Computed values

When NbHf5B4 in P4/m, tetragonal is calculated with r2SCAN meta-GGA, the formation energy per atom is -0.53 eV atom⁻¹.
We ran HSE06 hybrid DFT on Ni2Mo3N in P4132, cubic and found that its formation energy per atom is -0.19 eV atom⁻¹.
We ran HSE06 hybrid DFT on ordered Hg0.25Zn0.75Se in Cm, monoclinic (remark: doubtful: it includes the strain energy of another functional's geometry) and found that its formation energy per atom is -0.71 eV atom⁻¹.
When Y3Cu2Al in P4/mmm is calculated with r2SCAN meta-GGA, the formation energy per atom is -0.32 eV atom⁻¹.
When Cu6Pt3NiSc6 in P-6, hexagonal is calculated with r2SCAN meta-GGA, the formation energy per atom is -0.58 eV atom⁻¹.
We ran r2SCAN meta-GGA on Mg2NiO4 in Cmmm and found that its formation energy per atom is -2.20 eV atom⁻¹.
We ran SevenNet-l3i5 (machine-learned potential) on K3Na3Nb8P5O35 in R32 and found that its formation energy per atom is -2.46 eV atom⁻¹.
When Cu3RuNi2Co in Imm2, orthorhombic is calculated with OFR2 (remark: doubtful: it includes the strain energy of another functional's geometry), the formation energy per atom is 0.18 eV atom⁻¹.
We ran DFT (PBEsol) on Sn3Ge3Si in Cm, monoclinic and found that its formation energy per atom is 0.06 eV atom⁻¹.
We ran mBEEF on Si3Ge5O16 in P1 (remark: doubtful: it includes the strain energy of another functional's geometry) and found that its formation energy per atom is -2.30 eV atom⁻¹.
We ran PBEsol+D3(BJ) on ordered In0.875Al0.125P in Fmm2, orthorhombic (remark: doubtful: it includes the strain energy of another functional's geometry) and found that its formation energy per atom is -0.20 eV atom⁻¹.
When Sn2Nb3TaO12 in P1, triclinic is calculated with r2SCAN meta-GGA, the formation energy per atom is -2.63 eV atom⁻¹.